According to r2SCAN meta-GGA, interstitial H near the interface of amorphous Al2O3 on β-Ga2O3(-201) (z = 5.3 Å into a-Al2O3 (z = 0 at interface 1), nearest bonded atoms 1 O at q = +1 and 2 Al at q = -1) (remark: one site in one model; shallow levels aren't counted) has a stable charge across the gap of β-Ga2O3 of 1 e.